First-principles data

formula; space group; system; theory; average volume per atom [Å3/atom]
orthorhombic AlOBr; Pmmn, no. 59; -; DFT-r2SCAN; 17.0
NaBa2MnH6; Fm-3m; -; DFT-PBE; 13.1
tetragonal BaBe₄PdN₄; P4/mcc, no. 124; -; r²SCAN+rVV10; 13.9
cubic GdAg₂Zn; Fm3̄m, no. 225; -; DFT-r2SCAN; 20.0
Ca3TlAs; Cmmm; -; DFT-r2SCAN; 28.5
orthorhombic MnFeO₄; Imma, no. 74; -; DFT-HSE06; 10.6
orthorhombic CmPt; Pnma, no. 62; -; DFT-r2SCAN; 23.1
hexagonal CuNb₄N₅; P6̄m2, no. 187; NM calculation; DFT-r2SCAN; 11.3
TeI2; C2/m; -; r²SCAN+rVV10; 39.7
RbIr2Ge2; I4/mmm; -; DFT-r2SCAN; 22.6
tetragonal Ce₃Fe₂Al₁₃; P4̄m2, no. 115; -; DFT-r2SCAN; 18.6
orthorhombic RbAuSeS; Pmc2₁, no. 26; -; r²SCAN+rVV10; 27.3
tetragonal YCoC; P4₂/mmc, no. 131; NM calculation; DFT-r2SCAN; 15.0
orthorhombic CsMg₃CdBi₃; Pmm2, no. 25; -; r²SCAN+rVV10; 33.1
rhombohedral CaCdF₄; R3̄m, no. 166; -; DFT-r2SCAN; 13.2
monoclinic CsTlSe₂; C2/c, no. 15; -; DFT-PBE; 42.1